clean (111)-oriented platinum surface, recoil ejection of Pt from the surface, kick 25° from the outward normal at a random open azimuth to the Pt atom, which has 9 Pt-Pt bonds to the surface and is outermost, 0.80 nm² cell at 0 K, one trajectory after a recoil of 10.52 eV
functional: r2SCAN molecular dynamics
rise of the Pt (at 19.34 fs): 0.56 Å
rise of the Pt (at 37.03 fs): 1.05 Å
rise of the Pt (at 55.63 fs): 1.54 Å
rise of the Pt (at 75.39 fs): 2.02 Å
rise of the Pt (at 100.47 fs): 2.56 Å
rise of the Pt (at 128.18 fs): 3.04 Å